First-principles data

Calculations on an O atom (bonded to 1 In and 4 Zn; 2.95 Å from the defect) at interstitial H (charge -1; as a hydroxyl; nearest metals Zn at 2.3 Å, Zn at 2.3 Å, In at 2.5 Å, Zn at 2.6 Å and Zn at 2.6 Å) in amorphous oxide of In and Zn in the atomic ratio 1:5 with LAK on r²SCAN geometries (remark: such values missed their lab check; a learned potential made the glass; it may ionize in a larger cell; metals trap two of the electrons, and in HSE06 such forms are almost never as stable as charge +1; includes a lasting rearrangement of the glass; the sign means little, as η is near 1) yield a C_Q (e²qQ/h) of ¹⁷O of -1.46 MHz.
Calculations on the gas-phase dissociation Ge(vinyl) → Ge + C2H3 with r²SCAN-D4//ωB97X-D3(BJ) (remark: not checked against measurements; an atom's spin-orbit lowering may be too small) yield a BDE at 0 K of 2.94 eV.
Calculations on Pb replacing Hf in orthorhombic HfO2 (space group #29) with DFT (r2SCAN) yield a d_min(Pb–O), q = 0 of 2.09 Å, a displacement of Pb from the lattice site in charge state 0 of 0.05 Å, a d_min(Pb–O), q = -2 of 2.25 Å and a displacement of Pb from the lattice site in charge state -2 of 0.13 Å.
With HSE06 on r²SCAN geometries, we obtain for an O atom (bonded to 2 In and 1 Ga at 1.81 to 2.26 Å) in a-InGaZnO4 obtained at a quenching rate of 270 K ps⁻¹ (pristine, quenched model 1) (remark: such values missed their lab check; a learned potential made the glass) a C_Q (e²qQ/h) of ¹⁷O of 5.46 MHz.
With r²SCAN+rVV10, we obtain for SiH4 on θ-TaN(0001) carrying a complete NH overlayer in the lattice sites of the next N layer (molecularly adsorbed at 1.12 per nm²) (remark: an idealized termination) a shortest nonbonded distance from Si of the adsorbed species to H of the substrate surface of 2.95 Å and a largest change in Si–H bond distance upon adsorption of 0.002 Å.
Calculations on the reaction SiHCl3(g) → SiHCl2* + Cl* (dissociative adsorption) at the two atoms of one dimer (bare Si and bare Si) on Si(001) 2×1 surface, H-terminated away from the reaction site, with one As atom immediately beneath the site (surface supercell of 2.36 nm²) with r²SCAN+rVV10 yield a ZPE(TS) − ZPE(adsorbed state) of -0.01 eV, a ZPE contribution to the saddle-point energy relative to the separated reactants of 0.00 eV, a zero-point correction to E_ads before reaction of 0.01 eV and a ZPE correction to the reaction energy, separated reactants → product of 0.02 eV.
Calculations on a free-standing 0.55 nm diameter [001] nanowire of TiSi2 (space group Cmcm) (6 atoms per repeat, as Ti2Si4, 300 K, current along the wire) with RPBE on rescaled r²SCAN geometries (remark: not checked against measurements) yield a ballistic conductance for a Fermi level shift of -0.2 eV of 2.57 G₀, a ballistic conductance for a Fermi level shift of -0.1 eV of 2.83 G₀, a ballistic conductance for a Fermi level shift of +0.1 eV of 1.92 G₀ and a ballistic conductance for a Fermi level shift of +0.2 eV of 1.52 G₀.
With RPBE, we obtain for hexagonal ReB2 (space group P63/mmc) (remark: not checked against measurements) a Fermi surface area (both spin channels included) of 27.5 Å⁻², a ⟨vF⟩ of 8.06 ×10⁵ m/s and an electronic density of states at the Fermi energy, N(EF) of 0.219 states/(eV atom).